DFT results

Within r²SCAN, an O atom (bonded to 1 In, 1 Ga and 2 Zn; 3.64 Å from the defect) at an O vacancy holding one H (charge +1; as H on metal; the missing O was bonded to 1 In, 1 Ga and 2 Zn; nearest metals Ga at 2.0 Å, Zn at 2.2 Å, Zn at 2.4 Å, In at 3.0 Å and Ga at 3.1 Å) in InGaZnO<sub>4</sub> in the amorphous state (remark: such values missed their lab check; a learned potential made the glass) is found to have a ¹⁷O quadrupole coupling constant (C_Q) of 3.13 MHz and an asymmetry η<sub>Q</sub> of the quadrupole coupling tensor of 0.11.